{"formula": "SiO2(101) (α-cristobalite, 4.9 single silanols/nm²)", "case": "reaction Ge-O-H* + Sn(NMe2)4 → Ge-O-Sn(NMe2)3* + HNMe2 (next cycle's ligand exchange; following O-H* + GeCl4 → O-GeCl3* + HCl and then O-GeCl3* + H2O → O-GeCl2(OH)* + HCl and then O-GeCl2(OH)* + H2O → O-GeCl(OH)2* + HCl and then O-GeCl(OH)2* + H2O → O-Ge(OH)3* + HCl; the grafted Ge is bonded to one O of the surface), calculated in a cell of 1.63 square nanometers", "xc": "HSE06-D3(BJ)//r2SCAN+rVV10", "remark": "not checked against measurements", "energy of adsorption of the unreacted species (exothermic taken as negative) [eV]": -1.58, "reaction energy from separated reactants to separated products [eV]": -1.16, "ΔE_rxn (separated reactants → separated products, best site found) [eV]": -1.44, "net energy change for adsorption plus surface reaction, starting from separated reactants and excluding product desorption [eV]": -1.83, "energy required to desorb the gaseous product [eV]": 0.67}
{"formula": "β-ZrF4(100) with one added ZrF4 unit", "case": "ligand transfer F* + SiCl4 → Cl* + SiFCl3, which hands Cl to the added Zr atom (originally bonded to 6 F; already with 1 Cl in place of as many F), simulation cell with a 1.54 nm² cross-section parallel to the surface", "xc": "RPBE//r2SCAN+rVV10", "remark": "not checked against measurements", "adsorption energy of the unreacted molecule (negative = exothermic) [eV]": 0.73, "reaction energy from the separated reactants to the separated products [eV]": 0.12, "energy change from the separated reactants to the products as adsorbed, desorption not included [eV]": 0.41, "energy change on desorption of the gaseous product [eV]": -0.30, "ΔEr between separated reactants and separated products, surface in its lowest-lying structure found [eV]": -0.07}
{"formula": "Si(110):F (1 F per top Si)", "case": "etch step (*Si)(*SiF)2SiF + NH3(g) → (*Si)(*SiF)2Si(NH2) + HF(g) (NH3 replacing F), computational cell spanning 1.25 nm² in the surface plane", "xc": "HSE06-D3(BJ)//r2SCAN+rVV10", "remark": "not checked against measurements", "adsorption energy of the pre-reaction complex (negative if exothermic) [eV]": -0.67, "reaction energy from separated reactants to separated products [eV]": 0.37, "energy of reaction from infinitely separated reactants to surface-bound products prior to desorption [eV]": 0.11, "E_des of the gaseous product [eV]": 0.26}
{"formula": "AlAs(110) (clean surface)", "case": "reaction As(CH3)3(g) → As(CH3)2* + CH3* (dissociative adsorption; As(CH3)2 goes to the As atom and CH3 to the Al atom) at two bonded surface atoms (bare Al and bare As), calculated in a cell of 1.36 square nanometers", "xc": "rev-vdW-DF2//r2SCAN+rVV10", "remark": "not checked against measurements", "energy of adsorption of the unreacted species (exothermic taken as negative) [eV]": -1.18, "energy of reaction from isolated reactants to product [eV]": -1.04}